Simulation summary

## LuNbO4 in P21
DFT (PBEsol) results
ΔHf: -3.15 eV per atom

## RuCoIrSi6 in I4mm
DFT (PBEsol) results
ΔHf: -0.48 eV per atom

## AlB3N2As2 in Imm2
r2SCAN+D3(BJ) results
ΔHf: -0.11 eV per atom

## LaSbN2I2 in Pmm2
PBE+D4 results
ΔHf: -0.52 eV per atom

## NbSiC2 in R3m
DFT (PBEsol) results
ΔHf: 0.13 eV per atom

## LiSrLaSn3O9 in P3m1
DFT (PBEsol) results
remark: doubtful: it includes the strain energy of another functional's geometry
ΔHf: -2.13 eV per atom

## Cd4HgSe5 in Cm
DFT-LDA results
remark: doubtful: it includes the strain energy of another functional's geometry
ΔHf: -0.45 eV per atom

## V6AlAs in Pm-3
DFT (PBEsol) results
remark: doubtful: it includes the strain energy of another functional's geometry
ΔHf: -0.31 eV per atom

## GePb4C in Cm
PET-MAD-S 1.6 (machine-learned potential) results
ΔHf: 0.58 eV per atom

## antiperovskite Li3OF in Pm-3m
DFT-LDA results
ΔHf: -2.33 eV per atom

## ZnTe in R3m
DFT (r2SCAN) results
ΔHf: -0.57 eV per atom
experiment: ZnTe (F-43m): formation enthalpy = -117.6 kJ/mol

## Co4InGe3 in R3
DFT (PBEsol) results
ΔHf: -0.12 eV per atom

## Hf2SnO6 in P-3m1
TPSS results
remark: doubtful: it includes the strain energy of another functional's geometry
ΔHf: -2.90 eV per atom

## NaLuNi6O8 in P1
PBE+U results
ΔHf: -1.41 eV per atom

## RuCuAl4 in I422
DFT (PBEsol) results
remark: doubtful: it includes the strain energy of another functional's geometry
ΔHf: -0.31 eV per atom

## NiP2SnSe6 in C2
DFT-LDA results
remark: doubtful: it includes the strain energy of another functional's geometry
ΔHf: -0.11 eV per atom